transition-state theory on r2SCAN+rVV10 predicts that tricarbonyl(trimethylenemethane)ruthenium adsorbed on a full inhibitor layer of butylamine (bound by BuNH2 → C4H10N* + ½ H2; 2.5 per nm²), less one molecule per cell, on bare Ru(0001) (1.57 nm² cell, gas at 10 Pa) (remark: not checked against measurements; with estimated vibrations) has a log10(equilibrium coverage) of the molecularly adsorbed species at 250 °C, as a fraction of sites and with reactions neglected of 0.0.
transition-state theory on r2SCAN+rVV10 gives tricarbonyl(2,3-dimethylbutadiene)ruthenium adsorbed on clean TiN (100) facet (10 Pa gas pressure, 1.16 nm² cell) (remark: not checked against measurements) a log10(equilibrium coverage) of the molecularly adsorbed species at 250 °C, as a fraction of sites and with reactions neglected of -0.1.
transition-state theory on ωB97M-V//r2SCAN+rVV10 predicts that dicarbonyl(cyclopentadienyl)cobalt adsorbed on amorphous SiO₂ surface bearing 4.1 OH groups per nm² (10 Pa gas pressure, 1.45 nm² cell) (remark: not checked against measurements; one patch of a glass that a learned potential made; the slab has a lower form) has a log10(equilibrium coverage) of the molecularly adsorbed species at 250 °C, as a fraction of sites and with reactions neglected of -4.8.
transition-state theory on r2SCAN+rVV10 predicts that H2 adsorbed on β-Si3N4(0001) with 6.0 OH and 6.0 NH per nm², carrying the product of O-H* + MoOF4 → O-MoOF3* + HF (1.50 nm² cell, gas at 10 Pa) (remark: not checked against measurements; the precursor's own reaction is doubtful; the slab has a lower form) has a log10(equilibrium coverage) of the molecularly adsorbed species at 250 °C, as a fraction of sites and with reactions neglected of -8.1.
transition-state theory on rev-vdW-DF2//r2SCAN+rVV10 gives HfCl4 adsorbed on a full inhibitor layer of butyltrihydroxysilane (bound by Si(nBu)(OH)3 → SiC4H11O3* + ½ H2; 5.4 per nm²) on bare W(110) surface (10 Pa gas pressure, 1.48 nm² cell) (remark: not checked against measurements; with estimated vibrations) a log10(equilibrium coverage) of the molecularly adsorbed species at 250 °C, as a fraction of sites and with reactions neglected of -10.1.
transition-state theory on rev-vdW-DF2//r2SCAN+rVV10 predicts that Mo(CO)6 adsorbed on a full inhibitor layer of butanoic acid (bound by nPrCOOH + OH* → C4H7O2* + H2O; 4.5 per nm²) on amorphous Al₂O₃ surface bearing 7.2 OH groups per nm² (10 Pa gas pressure, 1.11 nm² cell) (remark: not checked against measurements; one patch of a glass that a learned potential made; the slab has a lower form; with estimated vibrations) has a log10(equilibrium coverage) of the molecularly adsorbed species at 250 °C, as a fraction of sites and with reactions neglected of -9.3.
transition-state theory on r2SCAN+rVV10 predicts that HfCl4 adsorbed on a full inhibitor layer of 1-hexyne (bound by BuCCH → C6H9* + ½ H2; 6.1 per nm²) on bare Cu(111) (1.48 nm² cell, gas at 10 Pa) (remark: not checked against measurements; with estimated vibrations) has a log10(equilibrium coverage) of the molecularly adsorbed species at 250 °C, as a fraction of sites and with reactions neglected of -10.5.
transition-state theory on r2SCAN+rVV10 predicts that tetrakis(dimethylamido)hafnium adsorbed on a full inhibitor layer of benzenethiol (bound by PhSH + OH* → C6H5S* + H2O; 4.2 per nm²), less one molecule per cell, on amorphous HfO₂ surface bearing 6.7 OH groups per nm² (10 Pa gas pressure, 1.19 nm² cell) (remark: not checked against measurements; one patch of a glass that a learned potential made; with estimated vibrations) has a log10(equilibrium coverage) of the molecularly adsorbed species at 250 °C, as a fraction of sites and with reactions neglected of -7.5.
transition-state theory on optB88-vdW//r2SCAN+rVV10 gives MoO2Cl2 adsorbed on a full inhibitor layer of hexafluoroacetylacetone (enol) (bound by Hhfac → C5HO2F6* + ½ H2; 2.6 per nm²), less one molecule per cell, on bare Mo(110) surface (10 Pa gas pressure, 1.54 nm² cell) (remark: not checked against measurements; with estimated vibrations) a log10(equilibrium coverage) of the molecularly adsorbed species at 400 °C, as a fraction of sites and with reactions neglected of 0.0.
transition-state theory on r2SCAN+rVV10 predicts that MoCl5 adsorbed on a full inhibitor layer of (dimethylamino)trimethylsilane (bound by SiMe3(NMe2) → SiC5H14N* + ½ H2; 1.8 per nm²), less one molecule per cell, on bare Pt(111) surface (10 Pa gas pressure, 1.67 nm² cell) (remark: not checked against measurements; with estimated vibrations) has a log10(equilibrium coverage) of the molecularly adsorbed species at 400 °C, as a fraction of sites and with reactions neglected of 0.0.